Calculated properties

## Ag3AuLa3 (010) surface (No. 44), d_slab = 9.4 Å
r2SCAN results
mean distance to the nearest neighbour: 2.945 Å
distance between the film's outermost nuclei: 7.296 Å
shortest distance between two atoms: 2.764 Å

## Zr3TiSe8 (R-3m), In substituting for Zr, 1 in 6
LDA results
remark: doubtful: it includes the strain energy of another functional's geometry
substitution energy: 3.70 eV

## RbGeO6I (11-20) surface (No. 149), d_slab = 10.1 Å
r²SCAN+D3(BJ) results
ionization energy: 6.60 eV

## Ca3Ag2Ga (P4/mmm), La substituting for Ca (next to 8 Ag), 16.7% La
LDA results
density of states within about 0.4 eV of the Fermi level: 0.622 states/eV per atom

## Cs4TlBi3 (Pmm2), neutral F interstitial, 32-atom cell, from the pure elements
rMS-RPBEl results
remark: doubtful: it includes the strain energy of another functional's geometry
formation energy: -4.00 eV

## Sc6P3As2Sb (No. 2), Mg_{Sc} (next to 2 As, 3 P and 1 Sb), substituted fraction x = 1/18
PET-OMat-S (machine-learned potential) results
substitution energy: 2.21 eV

## MgCd4S3Se2 (R3m), (11-20) surface, 4.2 Å film
HSE06 results
ionization energy: 6.55 eV

## tetragonal SrSi2, Ba_{Sr}, substituted fraction x = 1/10
SOGGA results
remark: doubtful: it includes the strain energy of another functional's geometry
substitution energy: 0.12 eV

## Ti3Te4 (110) surface (No. 12), d_slab = 10.7 Å
MVS results
work function: 4.60 eV

## VO (100) surface (No. 129), d_slab = 4.2 Å
PBEsol results
surface energy: 1.35 J/m2

## Ga2RaBr6, v_{Ra} (q = 0) in a sheet, supercell size: 36 atoms
MS1 results
net spin moment of the cell: 2 μB
largest spin moment on one atom: 0.092 μB

## InAl19Ga4P12Sb12 (No. 8)
HISS results
calculated widest gap near the Fermi level: 1.308 eV
calculated gap between filled and empty levels: 1.308 eV

## Al9Ga12Ge2P19 (No. 143), pair in the far arrangement
r2SCAN results
calculated widest gap near the Fermi level: 1.652 eV
calculated gap between filled and empty levels: 0.000 eV

## Zn5Cu4Pd, thin (110)-oriented layer, thickness ≈ 8 Å, Al substituted for the outermost Zn
HSE06 results
calculated band gap: 0.00 eV

## Bi (No. 194)
LDA results
calculated band gap: 0.00 eV
lab value: Bi (phase not stated): band gap 0.8 eV (monolayer, planar honeycomb bonded to SiC(0001), topologically nontrivial gap)

## Al2CuO4 (No. 227)
r2SCAN results
density: 4.585 g/cm³
mean distance to the nearest neighbour: 1.914 Å
lattice constant a: 8.071 Å
mean distance from Cu to its 4 nearest neighbours: 1.951 Å
lab value: density 4.625 g/cm³ (spinel, X-ray density), a = 8.086 Å (cubic spinel, 298 K)